Simulation summary

Ni8PdAuSn2 (space group P-1) / AM05 (remark: doubtful: it includes the strain energy of another functional's geometry) / mixing enthalpy with respect to C2/m Ni4AuSn and C2/m Ni4PdSn 1.519 meV atom⁻¹